| crystal | system | theory | remark | result |
|---|---|---|---|---|
| thermal ALD of ZrSi2 on Si-terminated ZrSi2(021) (axes c < a < b) from ZrCp2Cl2, then Si2Cl6, then H2 | doses: 10 Pa for 2 s then 100 Pa for 10 s then 100 Pa for 10 s, with 5 s purges | a mean-field microkinetic model on rev-vdW-DF2 (worse than guessing on published processes) | this model missed its lab check; the model has no sink for the precursor's carbon, so any that stays limits growth; some by-products' volatility is assumed; no growth of ZrSi2, with solid SiC favoured; that may be false, as this functional puts deposition too far uphill | net growth per cycle (GPC) of Si at 100 °C 0.0055 atoms/nm²; net growth per cycle (GPC) of Zr at 100 °C 0.00 atoms/nm² |
| thermal ALD of TiSi on Si-terminated TiSi(210) (axes b < c < a) from Ti(CH3)2Cp2, then SiCl4, then H2 | doses: 10 Pa for 2 s then 100 Pa for 10 s then 100 Pa for 10 s, with 5 s purges | a mean-field microkinetic model on optB88-vdW//rev-vdW-DF2 (worse than guessing on published processes) | this model missed its lab check; growth from the precursor alone may be false; the model has no sink for the precursor's carbon, so any that stays limits growth; some by-products' volatility is assumed; no growth of TiSi, with solid TiC favoured; that may be false, as this functional puts deposition too far uphill; the cycles swing, perhaps falsely, and their mean is taken | net growth per cycle (GPC) of Si at 400 °C 0.088 atoms/nm²; net growth per cycle (GPC) of Ti at 400 °C 0.10 atoms/nm² |
| thermal ALD of TiSi2 on Si/Ti-terminated C54-TiSi2(131) (axes a < b < c) from Ti(CH3CH(CH3)O)4, then Si2H6 | doses: 10 Pa for 2 s then 100 Pa for 10 s, with 5 s purges | a mean-field microkinetic model on rev-vdW-DF2 (worse than guessing on published processes) | this model missed its lab check; growth from the precursor alone may be false; the model has no sink for the precursor's carbon, so any that stays limits growth; saturation is unsure, as dense layers rebuild the surface; no growth of TiSi2, with solid SiC favoured; that may be false, as this functional puts deposition too far uphill | net growth per cycle (GPC) of Si at 100 °C 0.00 atoms/nm²; net growth per cycle (GPC) of Ti at 100 °C 0.00 atoms/nm²; net growth per cycle (GPC) of Si at 200 °C 0.00 atoms/nm²; net growth per cycle (GPC) of Ti at 200 °C 0.00 atoms/nm²; net growth per cycle (GPC) of Si at 300 °C 0.00 atoms/nm²; net growth per cycle (GPC) of Ti at 300 °C 0.00 atoms/nm² |
| thermal ALD of Ti5Si3 on Si/Ti-terminated Ti5Si3(0001) from Ti(N(CH3)2)2Cl2, then SiH4 | doses: 10 Pa for 2 s then 100 Pa for 10 s, with 5 s purges | a mean-field microkinetic model on rev-vdW-DF2 (worse than guessing on published processes) | this model missed its lab check; growth from the precursor alone may be false; the model has no sink for the precursor's carbon, so any that stays limits growth; no growth of Ti5Si3; that may be false, as this functional puts deposition too far uphill | net growth per cycle (GPC) of Si at 200 °C 0.14 atoms/nm²; net growth per cycle (GPC) of Ti at 200 °C 0.073 atoms/nm² |